First-principles data

When CsLi2Sb (R-3m) is calculated with r2SCAN+rVV10, the volume per atom is 31.5 A^3/atom. We ran r2SCAN+D4 on Bi2SeS2 (P21/m) and found that its ρ is 6.39 g/cm3 and its decomposition energy ΔEd (compound minus competing phases) is 27 meV atom⁻¹.